Compound, Space group, Case, experiment, Functional, Remark, Result
scandium niobate (ScNbO4), #115, at 2 GPa, -, GLLB-SC, doubtful, me* 0.94 m₀
IrPtO4, #164, (0001)-plane biaxial strain: -0.8%, -, PBE+D3(BJ), -, lattice parameter a 3.119 angstrom; unit cell dimension c 8.443 angstrom; calculated density 10.53 g cm⁻³; mean nearest-neighbour (NN) spacing 2.030 angstrom; shortest O–X distance (X in the first shell) 2.021 angstrom; maximum first-shell bond length around oxygen 2.039 angstrom
copper aluminum oxide (CuAlO2), #36, at 2.5 GPa, "CuAlO2 (rhombohedral, R-3m) at ambient pressure: density 5.104 g/cm³ (X-ray)", DFT (PBEsol), -, lattice parameter a 3.045 angstrom; unit-cell edge length b 5.631 angstrom; unit cell dimension c 9.781 angstrom; calculated density 4.852 g cm⁻³; mean nearest-neighbour (NN) spacing 1.799 angstrom; mean distance between the aluminum site and the 4 closest atoms 1.832 angstrom
BaAlSiH, P3m1, +3% biaxial strain in the (10-10) plane, -, DFT (PBEsol), -, frequency of the lowest Γ-point optical mode (negative values denote imaginary frequencies) 131.7 cm^-1
Mo2TiN3, #164, at 1.5 GPa, -, DFT (PBEsol), -, mean density of states in a window of roughly ±0.2 eV centred on EF 0.491 states/eV per atom
actinium dihydride (AcH2), #225, under uniaxial strain of -1.5% in the [111] direction, -, DFT (r2SCAN), -, frequency of the lowest Γ-point optical mode (negative values denote imaginary frequencies) 787.0 cm^-1
TaNb3Co8, R3m, "+2% biaxial strain in the (0001) plane, other dimensions held", -, DFT (PBE), doubtful, strain-induced change in total energy 15.54 meV atom⁻¹
InGa2N3, #44, at 1 GPa, -, DFT (PBEsol), -, S-wave velocity of the polycrystalline material 3.577 km/s; Debye temperature from elastic constants 511.4 K
CdHgSe2, #160, (0001)-plane biaxial strain: -2%, -, PET-OMAD-S (machine-learned potential), -, strain-induced change in total energy 5.742 meV atom⁻¹; ⟨σ∥⟩ (tension positive) -1.635 GPa
Ti2PtAu, #123, -, -, SCAN, doubtful: it includes the strain energy of another functional's geometry, formation energy from the elements -0.87 eV per atom
Al2Cu, I4/mmm, at 12 GPa, -, SevenNet-l3i5 (machine-learned potential), doubtful: it relaxed to a cell whose proportions differ from the given one's by over 8%; without LO-TO splitting, top zone-centre optical mode 388 cm^-1
titanium monosulfide (TiS), #187, "+2% [0001] uniaxial strain, lateral dimensions fixed", -, DFT (PBEsol), -, frequency of the lowest Γ-point optical mode (negative values denote imaginary frequencies) 320.3 cm^-1